First-principles data

Crystal  System  Method  Remark  Result
reaction Ir(Cp)* + O* → Ir(cyclo[CCHCHCHCH])* + OH* on Ir(111)  -  optB88-vdW//rev-vdW-DF2  this method puts whole depositions too far uphill  ΔEr (each adsorbed species calculated separately) 1.00 eV
reaction Ru(Me-amd)(CO)* → Ru(CO)* + Me-amd* on Ru(0001)  Me-amd: N,N'-dimethylacetamidinate  optB88-vdW//rev-vdW-DF2  this method puts whole depositions too far uphill  ΔEr (each adsorbed species calculated separately) 0.31 eV
hydroxylated m-ZrO2(-111) with 4.5 bridging OH/nm²  reaction C6H11* + H2O → C6H12O + H* at a full inhibitor layer of 3-hexyne (bound by hexyne + H* → C6H11*; 3.0 per nm²), A = 1.33 nm² per cell  optB88-vdW//r2SCAN+rVV10  r2SCAN+rVV10 missed its lab check on layers' densities and losses  reaction energy to the adsorbed products, relative to the separated reactants -0.28 eV; net reaction energy with reactants and products at infinite separation 0.69 eV; reaction energy for desorption of the gaseous product 0.97 eV
AlHBr* -> AlBr* + H* on γ-TiAl(110) with Al termination  -  r2SCAN+rVV10//rev-vdW-DF2  this method puts whole depositions too far uphill; the slab's lower magnetic state isn't used  ΔEr (each adsorbed species calculated separately) -0.55 eV
amorphous HfO2 with 6.7 OH/nm²  reaction O-H* + MoCl5 → O-MoCl4* + HCl, A = 1.19 nm² per cell  r2SCAN+rVV10  not checked against measurements; one patch of a glass that a learned potential made  ΔE, separated reactants → separated products, annealed surface -2.19 eV
TiN (100), bare  reaction [C2H6N]* + Ru(C6H6)(chd) → [C2H6N]Ru(C6H6)* + chd (Ru(C6H6)(chd) = (benzene)(1,3-cyclohexadiene)ruthenium) at a full inhibitor layer of bis(dimethylamino)dimethylsilane (bound by SiMe2(NMe2)2 → SiC4H12N* + C2H6N*; 1.1 per nm²), A = 1.78 nm² per cell  rev-vdW-DF2//r2SCAN+rVV10  not checked against measurements; a spectator ligand has slipped on or left its metal  net reaction energy with reactants and products at infinite separation 0.39 eV
the reaction SiIOC(CH3)(CHC(CH3)(O))* → acac* + SiI* on Ru/Si-terminated CsCl-type RuSi(110)  acac: acetylacetonate  optB88-vdW//rev-vdW-DF2  not checked against measurements  ΔEr (each adsorbed species calculated separately) 0.48 eV
the reaction Si2H6* → SiH3SiH2* + H* on Si-terminated CoSi2(111) precovered with 16.1 Si per nm²  1.12 nm² cell  r2SCAN+rVV10//rev-vdW-DF2  not checked against measurements  ΔEr (each adsorbed species calculated separately) -1.17 eV
cyclo[CH(SiH2)CHCHCHCH]* decomposition to (Cp)* and SiH2* over Si-terminated TiSi(210) (indexed with b < c < a)  -  RPBE//rev-vdW-DF2  not checked against measurements  ΔEr (each adsorbed species calculated separately) -0.49 eV
the reaction Rh(cyclo[CH2CH2CHCHCH2CHCHCH])* → Rh* + cyclo[CH2CH2CHCHCH2CHCHCH]* on Rh(111)  -  optB88-vdW//rev-vdW-DF2  this method puts whole depositions too far uphill  ΔEr (each adsorbed species calculated separately) 0.30 eV
SiH(ads) → H(ads) + Si(ads) on Mo(110) at 6.2 nm⁻² Br precoverage  in-plane cell area 1.12 nm²  RPBE//rev-vdW-DF2  not checked against measurements  ΔEr (each adsorbed species calculated separately) -0.01 eV
elementary step CH2NH* → CH2N* + H* at the Hf/N-terminated (100) surface of HfN  -  optB88-vdW//rev-vdW-DF2  not checked against measurements; the program warned about an electronic state  ΔEr (each adsorbed species calculated separately) 0.28 eV
clean Cu(111) surface  reaction Hf(NMe2)4 → Hf(NMe2)3* + NMe2* (Hf(NMe2)4 = tetrakis(dimethylamido)hafnium) at a full inhibitor layer of butyl(dimethylamino)dimethylsilane (bound by SiMe2(nBu)(NMe2) → SiC8H20N* + ½ H2; 1.3 per nm²), A = 1.48 nm² per cell  rev-vdW-DF2//r2SCAN+rVV10  not checked against measurements; the inhibitors move aside, over an unknown barrier  reaction energy to the adsorbed products, relative to the separated reactants 0.55 eV
bare Co(0001)  reaction H2 → H* + H*, 0.84 nm² cell  optB88-vdW//r2SCAN+rVV10  not checked against measurements  reaction energy to the adsorbed products, relative to the separated reactants -0.89 eV
a-SiO2 after densification  reaction Si-O + H2O → Si-OH + H-O of one molecule with one Si-O bond, for one representative 1.63 Å Si–O bond, attacked Si coordinated by 4 O, leaving O by 2 Si, Si–O–Si angle 131°  PBE0-D3(BJ) on r2SCAN+rVV10 geometries  the same calculation in r2SCAN+rVV10 missed its lab check on reaction energies; the glass is a bond-switching model; the attacked bond doesn't fully break  E(product) − E(empty glass) − E(free molecule) 0.80 eV
Al(111) with 8.2 F per nm² on its terrace  etch step *AlF + *F → AlF2(g) (the Al is an adatom, and takes F from the terrace), 1.10 nm² cell  r2SCAN+rVV10  not checked against measurements; the initial surface has a lower form  reaction energy to the adsorbed product in its lowest form found -1.00 eV
vitreous Si2N2O  reaction Si-N + HBr → Si-Br + H-N of one molecule with one Si-N bond, mean value for 3 representative bonds  rev-vdW-DF2 on r2SCAN+rVV10 geometries  the same calculation in r2SCAN+rVV10 missed its lab check on reaction energies; a learned potential made the glass; many such bonds gave no path; at some sites the attacked bond doesn't fully break  E(product) − E(empty glass) − E(free molecule) 1.86 eV
CH3N(C)CH2CN(CH3)CH3* → CH3N(C)CH2CN(CH2)CH3* + H* on Ni(111)  -  optB88-vdW//rev-vdW-DF2  not checked against measurements  ΔEr (each adsorbed species calculated separately) -0.01 eV
Al(C2H5)2* + RhF6* → Al(C2H5)2F* + RhF5* step on the (110) surface of RhAl with mixed Al/Rh termination  -  r2SCAN+rVV10//rev-vdW-DF2  this method puts whole depositions too far uphill  ΔEr (each adsorbed species calculated separately) -4.35 eV
α-AlF3(01-12) (CN = 5 site)  ligand transfer F* + AlCl3 → Cl* + AlFCl2, which hands Cl to a top Al atom (originally bonded to 5 F), surface area of 1.92 nm² per cell  HSE06-D3(BJ)//r2SCAN+rVV10  not checked against measurements; the ligand ends on another atom  reaction energy ΔE = E(separated products) − E(separated reactants) 0.09 eV
the reaction AlH(Cp)* → AlH* + (Cp)* on Al-terminated RuAl(100)  -  rev-vdW-DF2  this method puts whole depositions too far uphill  ΔEr (each adsorbed species calculated separately) -0.11 eV
reaction TiBr4* + SiH3* → TiBr3* + SiH3Br* on Si-terminated C49-TiSi2(021) (axes a < c < b)  -  optB88-vdW//rev-vdW-DF2  this method puts whole depositions too far uphill; the surface itself rearranges  ΔEr (each adsorbed species calculated separately) 0.01 eV
phosphosilicate glass (P/Si molar ratio 0.125, simulated as Si32P4O74)  reaction P-O + H2O → P-OH + H-O of one molecule with one P-O bond, attack on P in one PO4 unit, breaking a representative 1.54 Å bond to the O that bridges 1 P and 1 Si at 157°  PBE0-D3(BJ) on r2SCAN+rVV10 geometries  the same calculation in r2SCAN+rVV10 missed its lab check on reaction energies; the glass is a bond-switching model  E(product) − E(empty glass) − E(free molecule) 0.62 eV
amorphous Al2O3 with 7.2 OH per nm²  reaction MoOCl4 → MoOCl3* + Cl*, 1.11 nm² cell  r2SCAN+rVV10  not checked against measurements; one patch of a glass that a learned potential made; the slab has a lower form  reaction energy to the adsorbed products, relative to the separated reactants -1.38 eV